{"formula": "Sr2MnGe2O7", "sg": "P-421m", "case": "P substituting for O (site 2 of 3), 1 in 28", "xc": "r2SCAN meta-GGA", "lattice parameter a [Å]": 8.255, "length of lattice vector c [Å]": 5.432, "mean shortest interatomic distance from the doping site [Å]": 2.148, "change in average atomic volume [%]": 1.435}
{"formula": "AsBiSb2Sc4", "sg": "P2/m", "xc": "r2SCAN meta-GGA", "lattice parameter a [Å]": 7.118, "b-axis length [Å]": 4.098, "length of lattice vector c [Å]": 7.145}
{"formula": "Y3Rh2AgIn3", "sg": "P31m", "xc": "r2SCAN meta-GGA", "lattice parameter a [Å]": 7.670, "length of lattice vector c [Å]": 3.841}
{"formula": "Mn3N2", "sg": "P4/mmm", "case": "C substituting for N, 1 in 16", "xc": "r2SCAN meta-GGA", "lattice parameter a [Å]": 2.953, "length of lattice vector c [Å]": 12.09, "mean dopant–neighbour distance over the 6 closest atoms [Å]": 2.056, "change in average atomic volume [%]": -0.348}
{"formula": "ordered Cd0.75Hg0.25Se", "sg": "Pm", "case": "point defect P_Se (site 3 of 4), dopant: P, 6.25%", "xc": "r2SCAN meta-GGA", "lattice parameter a [Å]": 7.080, "b-axis length [Å]": 4.333, "length of lattice vector c [Å]": 7.503, "mean dopant–neighbour distance over the 4 closest atoms [Å]": 2.483, "change in average atomic volume [%]": -0.945}
{"formula": "ordered Sn0.125Ge0.75Si0.125", "sg": "I-4", "case": "point defect C_Ge (site 3 of 3), site fraction 1/24", "xc": "r2SCAN meta-GGA", "lattice parameter a [Å]": 5.702, "length of lattice vector c [Å]": 11.25, "mean dopant–neighbour distance over the 4 closest atoms [Å]": 2.084, "change in average atomic volume [%]": -3.858}
{"formula": "TiGeO4", "sg": "P2/c", "case": "Er substituting for Ti, 1 in 4", "xc": "DFT (PBEsol)", "lattice parameter a [Å]": 4.539, "b-axis length [Å]": 5.437, "length of lattice vector c [Å]": 4.912, "mean dopant–neighbour distance over the 6 closest atoms [Å]": 2.134, "change in average atomic volume [%]": 4.019}
{"formula": "Ca2CuGa4Pt3", "sg": "P-4m2", "case": "point defect Au_Cu, site fraction 1/4", "xc": "r2SCAN meta-GGA", "lattice parameter a [Å]": 4.269, "length of lattice vector c [Å]": 10.26, "mean dopant–neighbour distance over the 4 closest atoms [Å]": 2.590, "change in average atomic volume [%]": 0.793}
{"formula": "Pd2TiZn", "sg": "I4/mmm", "case": "point defect Cd_Zn, dopant: Cd, 20%", "xc": "r2SCAN meta-GGA", "lattice parameter a [Å]": 3.982, "length of lattice vector c [Å]": 7.477, "mean dopant–neighbour distance over the 12 closest atoms [Å]": 2.804, "change in average atomic volume [%]": 1.972}
{"formula": "Au4In3Sn3", "sg": "P3m1", "case": "point defect Ag_Au (site 1 of 4), site fraction 1/12", "xc": "r2SCAN meta-GGA", "lattice parameter a [Å]": 4.529, "length of lattice vector c [Å]": 13.32, "mean dopant–neighbour distance over the 8 closest atoms [Å]": 2.867, "change in average atomic volume [%]": 0.113}
{"formula": "Cl2GeY2", "case": "point defect S_Cl in a sheet, site fraction 1/14", "xc": "r2SCAN meta-GGA", "lattice parameter a [Å]": 4.060, "vertical height h between the lowest and highest atoms [Å]": 6.400, "mean dopant–neighbour distance over the 3 closest atoms [Å]": 2.660, "areal strain based on area per atom [%]": -0.841}
{"formula": "Cu19Pd", "sg": "P4/mmm", "case": "point defect Li_Cu (site 3 of 8), dopant: Li, 2.63%", "xc": "r2SCAN meta-GGA", "remark": "doubtful: differences from other cells or methods may come from unequal k-meshes, smearings or other settings", "lattice parameter a [Å]": 3.611, "length of lattice vector c [Å]": 17.86}
{"formula": "TiTaMoRh", "sg": "F-43m", "case": "Fe substituting for Mo, 1 in 8", "xc": "DFT (PBEsol)", "lattice parameter a [Å]": 6.242, "mean dopant–neighbour distance over the 8 closest atoms [Å]": 2.680, "change in average atomic volume [%]": -0.765}
{"formula": "Co4NbRh", "sg": "F-43m", "case": "point defect Fe_Co, site fraction 1/16", "xc": "r2SCAN meta-GGA", "lattice parameter a [Å]": 6.679, "mean dopant–neighbour distance over the 6 closest atoms [Å]": 2.365, "change in average atomic volume [%]": 0.277}
{"formula": "ordered TiTa2.5Nb0.5", "sg": "I4/mmm", "xc": "r2SCAN meta-GGA", "lattice parameter a [Å]": 6.591, "length of lattice vector c [Å]": 6.540}
{"formula": "ordered Sn1.5Ge2.5C", "sg": "Imm2", "case": "point defect Sb_Ge (next to 2 Ge and 2 Sn), site fraction 1/25", "xc": "r2SCAN meta-GGA", "lattice parameter a [Å]": 3.873, "b-axis length [Å]": 3.930, "length of lattice vector c [Å]": 28.17, "mean dopant–neighbour distance over the 4 closest atoms [Å]": 2.682, "change in average atomic volume [%]": 1.203}
{"formula": "MoAl5", "sg": "C2/c", "case": "Au substituting for Al (next to 10 Al and 2 Mo), 1 in 30", "xc": "r2SCAN meta-GGA", "lattice parameter a [Å]": 8.481, "b-axis length [Å]": 4.905, "length of lattice vector c [Å]": 9.234, "mean dopant–neighbour distance over the 12 closest atoms [Å]": 2.787, "change in average atomic volume [%]": 0.364}
{"formula": "ClSe2", "sg": "C2/m", "xc": "r²SCAN+D3(BJ)", "lattice parameter a [Å]": 12.58, "b-axis length [Å]": 3.569, "length of lattice vector c [Å]": 7.604}
{"formula": "Mo2SSe3", "sg": "Pmm2", "case": "Fe substituting for Mo (site 3 of 4), 1 in 8", "xc": "r²SCAN+rVV10", "lattice parameter a [Å]": 3.270, "b-axis length [Å]": 12.87, "length of lattice vector c [Å]": 5.688, "mean dopant–neighbour distance over the 6 closest atoms [Å]": 2.435, "change in average atomic volume [%]": -0.383}
{"formula": "YSc2Te4", "case": "(001) film, about 13 Å thick (on the ordered crystal's own axes)", "xc": "DFT (PBEsol)", "lattice parameter a [Å]": 4.120, "b-axis length [Å]": 15.67, "average nearest-neighbor distance [Å]": 2.805, "vertical height h between the lowest and highest atoms [Å]": 12.27}
{"formula": "Sr3AsSb", "sg": "Pmmn", "case": "S substituting for As, 1 in 6", "xc": "r2SCAN meta-GGA", "lattice parameter a [Å]": 4.747, "b-axis length [Å]": 7.607, "length of lattice vector c [Å]": 9.811, "mean dopant–neighbour distance over the 7 closest atoms [Å]": 3.160, "change in average atomic volume [%]": -0.921}
{"formula": "N2PtY2", "sg": "I4/mmm", "case": "point defect C_N, site fraction 1/10", "xc": "r2SCAN meta-GGA", "lattice parameter a [Å]": 3.461, "length of lattice vector c [Å]": 12.66, "mean dopant–neighbour distance over the 6 closest atoms [Å]": 2.392, "change in average atomic volume [%]": 0.997}
{"formula": "WFeIr6", "sg": "P4/mmm", "xc": "DFT (PBEsol)", "lattice parameter a [Å]": 5.401, "length of lattice vector c [Å]": 3.820}
{"formula": "Ca2CdO3", "sg": "P-3m1", "xc": "r2SCAN meta-GGA", "lattice parameter a [Å]": 3.396, "length of lattice vector c [Å]": 8.173}